{"compound": "Na2NbNO6", "space_group": "R32", "method": "DFT-PBE", "enthalpy of formation [eV/atom]": -1.4}
{"compound": "C3 Ge3 Pb2 Si4", "space_group": "P3m1", "method": "rev-vdW-DF2", "enthalpy of formation [eV/atom]": 0.2}
{"compound": "ordered CdSn0.5Ge0.5O3", "space_group": "R3", "method": "DFT-PBE", "enthalpy of formation [eV/atom]": -1.4}
{"compound": "Mg6S3Se2Te", "space_group": "P4/mmm", "method": "SevenNet-l3i5 (machine-learned potential)", "enthalpy of formation [eV/atom]": -1.2}
{"compound": "Ba2 Ca1 Ni3 O6", "space_group": "Fmmm", "method": "PBE+U", "enthalpy of formation [eV/atom]": -2.0}
{"compound": "O4 Si1 Ti1", "space_group": "Cmmm", "method": "DFT (r2SCAN)", "enthalpy of formation [eV/atom]": -3.1}
{"compound": "Mo2 N1", "space_group": "P-31m", "measured": "Mo2 N1 (phase not stated): formation enthalpy -19.5 kcal/mol (298.15 K, combustion calorimetry)", "method": "DFT-PBE", "remark": "doubtful: it includes the strain energy of another functional's geometry", "enthalpy of formation [eV/atom]": -0.3}
{"compound": "Hf2 Mo1 N3", "space_group": "P-3m1", "method": "DFT-PBEsol", "remark": "doubtful: it includes the strain energy of another functional's geometry", "enthalpy of formation [eV/atom]": -1.4}
{"compound": "Br2 S1 Sr2", "space_group": "Ibam", "method": "MACE-MPA-0 (machine-learned potential)", "enthalpy of formation [eV/atom]": -2.1}
{"compound": "YInAl2As4", "space_group": "P4/mmm", "method": "PET-OMAD-S (machine-learned potential)", "enthalpy of formation [eV/atom]": -0.4}
{"compound": "O5 Ti1 W1", "space_group": "I4mm", "method": "DFT (r2SCAN)", "remark": "doubtful: it includes the strain energy of another functional's geometry", "enthalpy of formation [eV/atom]": -2.6}
{"compound": "InSc3N4", "space_group": "P-6m2", "method": "PET-MAD-S 1.6 (machine-learned potential)", "enthalpy of formation [eV/atom]": -1.6}
{"compound": "ordered Sn0.25Ge0.75Te", "space_group": "C2/m", "method": "r²SCAN+rVV10", "remark": "doubtful: it includes the strain energy of another functional's geometry", "enthalpy of formation [eV/atom]": -0.1}
{"compound": "Ba2 La1 O6 Sb1", "space_group": "C2/m", "method": "DFT-PBEsol", "remark": "doubtful: it includes the strain energy of another functional's geometry", "enthalpy of formation [eV/atom]": -2.7}
{"compound": "Eu2Hg6Al3", "space_group": "R-3c", "method": "PBE+U", "enthalpy of formation [eV/atom]": -0.3}
{"compound": "As2 Cd4 Se1", "space_group": "P-6m2", "method": "revTPSS", "remark": "doubtful: it includes the strain energy of another functional's geometry", "enthalpy of formation [eV/atom]": -0.1}